Computed values

FeNiSi2 [P4/mmm] by DFT (PBEsol) => lowest q = 0 optical phonon frequency ν_opt (minus sign if imaginary) 149.5 cm^-1
CaBiTe3 [C2/m] by PET-OMAD-S (machine-learned potential) (remark: doubtful: it relaxed to a cell whose proportions differ from the given one's by over 8%) => lowest q = 0 optical phonon frequency ν_opt (minus sign if imaginary) 31.35 cm^-1
Au2Al [P21/m] by r2SCAN meta-GGA => lowest q = 0 optical phonon frequency ν_opt (minus sign if imaginary) 54.67 cm^-1
BN [P-6m2] by rev-vdW-DF2 => lowest q = 0 optical phonon frequency ν_opt (minus sign if imaginary) 51.15 cm^-1